Crystal & Symmetry & System & Method & Result \\
\hline
monoclinic SrEu$_2$NpO$_6$ & #12 & - & r2SCAN meta-GGA & theoretical band gap with spin-orbit coupling 0.00 eV \\
MgTiSiO5 & Cc & - & r2SCAN meta-GGA & hole mass (normal to the bc plane) 2.7 m_e; hole mass (along c) 8.1 m_e; hole mass (along b) 10 m_e \\
monoclinic K$_2$IF$_7$ & #15 & - & r2SCAN shifted to the HSE06 gap & refractive index at long wavelengths 1.62; electronic permittivity 2.61; refractive index at 589 nm 1.65; birefringence at long wavelengths 0.041; birefringence at 589 nm 0.036; Abbe number 29 \\
tetragonal Y$_5$Rh$_4$Au & #123 & - & r2SCAN meta-GGA & states at Fermi level with spin-orbit coupling 0.47 per eV per atom \\
GdHBrF & R-3m & - & r2SCAN+rVV10 & electrons per atom (filled shells, Br 4p) 5.3; band centre from the valence band top (filled shells, Br 4p) -1.50 eV; electrons per atom (filled shells, F 2p) 5.5; band centre from the valence band top (filled shells, F 2p) -5.03 eV \\
orthorhombic Sr$_2$PuO$_4$ & #55 & - & r2SCAN+U & nearest neighbours (Pu–O) 2.17 Å; nearest neighbours (Sr–O) 2.49 Å \\
LiTlSe2 & I-42d & - & r2SCAN+rVV10 & electrons per atom (filled shells, Tl 6s) 1.2; band centre from the valence band top (filled shells, Tl 6s) -5.95 eV; electrons per atom (filled shells, Tl 6p) 1.5; electrons per atom (filled shells, Se 4p) 4.7; band centre from the valence band top (filled shells, Se 4p) -1.54 eV \\
UMg2Rb3Se6 & C2/m & - & r2SCAN+rVV10 & electrons per atom (filled shells, Rb 4p) 6.0; band centre from the valence band top (filled shells, Rb 4p) -10.62 eV; electrons per atom (filled shells, U 6d) 2.6; electrons per atom (filled shells, U 5f) 2.8; band centre from the valence band top (filled shells, U 5f) -0.53 eV; electrons per atom (filled shells, Se 4p) 4.9 \\
orthorhombic ZrTa$_3$Si$_2$ & #42 & - & r2SCAN meta-GGA & volume 16.7 Å³ per atom \\
rhombohedral TlIn$_2$NpBr$_6$ & #146 & 237Np Mössbauer spectrum & r2SCAN meta-GGA & isomer shift against NpAl2 (Np) 29 mm/s \\
cubic Mg$_4$Pd$_7$Si$_6$ & #229 & - & r2SCAN meta-GGA & colour CIELAB (L*) 85; colour CIELAB (a*) 0.00; colour CIELAB (b*) 7; colour CIELAB (C*) 7 \\
Y2Pd3Si5 & Ibam & - & r2SCAN meta-GGA & formation energy -0.83 eV per atom \\